Calculated properties

non-crystalline In₂O₃, O atom (bonded to 3 In; to 4 In without the defect; 2.65 Å from the defect) at an O vacancy holding two H (charge +2; as one H on metal and a hydroxyl; the missing O was bonded to 4 In; nearest metals In at 2.1 Å, In at 2.5 Å, In at 2.8 Å, In at 2.9 Å and In at 3.5 Å) by LAK on r²SCAN geometries (remark: such values missed their lab check; a learned potential made the glass) -> quadrupole coupling C_Q of ¹⁷O 4.44 MHz
amorphous oxide with a metal composition of In:Ga:Zn = 1:2:1, O atom (bonded to 2 In and 1 Ga at 1.93 to 2.21 Å), pristine, quenched model 1 by HSE06 on r²SCAN geometries (remark: such values missed their lab check; a learned potential made the glass; the sign means little, as η is near 1) -> quadrupole coupling C_Q of ¹⁷O -3.48 MHz
amorphous oxide with a metal composition of In:Ga:Zn = 1:3:6, O atom (bonded to 2 In and 2 Zn at 2.00 to 2.27 Å), pristine, quenched model 2 by HSE06 on r²SCAN geometries (remark: such values missed their lab check; a learned potential made the glass; the sign means little, as η is near 1) -> quadrupole coupling C_Q of ¹⁷O -2.11 MHz
amorphous oxide with a metal composition of In:Ga:Zn = 2:1:1, O atom (bonded to 1 In and 2 Ga; 3.75 Å from the defect) at an O vacancy holding two H (charge +2; as one H on metal and a hydroxyl; the missing O was bonded to 3 In; nearest metals In at 1.9 Å, In at 2.1 Å, In at 2.3 Å, In at 3.1 Å and Ga at 3.3 Å) by HSE06 on r²SCAN geometries (remark: such values missed their lab check; a learned potential made the glass) -> quadrupole coupling C_Q of ¹⁷O 5.87 MHz
amorphous In-Ga-Zn oxide (In:Ga:Zn = 4:1:1), O atom (bonded to 2 In and 1 Zn at 1.89 to 2.14 Å), defect-free, quenched sample 4 by r²SCAN (remark: such values missed their lab check; a learned potential made the glass) -> quadrupole coupling C_Q of ¹⁷O 4.13 MHz, field-gradient asymmetry η 0.28
amorphous oxide with a metal composition of In:Ga:Zn = 10:1:1, O atom (bonded to 2 In and 2 Zn; 3.56 Å from the defect) at an O vacancy holding two H (charge +2; as one H on metal and a hydroxyl; the missing O was bonded to 3 In and 1 Zn; nearest metals In at 1.9 Å, In at 2.3 Å, Zn at 2.6 Å, In at 2.8 Å and In at 3.4 Å) by HSE06 on r²SCAN geometries (remark: such values missed their lab check; a learned potential made the glass) -> quadrupole coupling C_Q of ¹⁷O 2.24 MHz
amorphous oxide with a metal composition of In:Ga:Zn = 5:1:3, O atom (bonded to 2 In and 1 Zn; to 2 In and 2 Zn without the defect; 3.19 Å from the defect) at an O vacancy (charge +2; the missing O was bonded to 3 In and 1 Zn; nearest metals In at 2.3 Å, In at 2.3 Å, Zn at 2.6 Å, In at 2.6 Å and In at 3.7 Å) by LAK on r²SCAN geometries (remark: such values missed their lab check; a learned potential made the glass; the sign means little, as η is near 1) -> quadrupole coupling C_Q of ¹⁷O -3.83 MHz
amorphous InGaZnO4 of low density (5.24 g/cm³), O atom (bonded to 1 Ga and 2 Zn; 2.72 Å from the defect) at an O vacancy holding one H (charge -1; as H on metal; the missing O was bonded to 2 Ga and 1 Zn; nearest metals Ga at 2.0 Å, Ga at 2.2 Å, In at 2.6 Å, Zn at 2.6 Å and Ga at 3.3 Å) by HSE06 on r²SCAN geometries (remark: such values missed their lab check; a learned potential made the glass; it may ionize in a larger cell; metals trap two of the electrons, and in HSE06 such forms are almost never as stable as charge +1) -> quadrupole coupling C_Q of ¹⁷O 5.79 MHz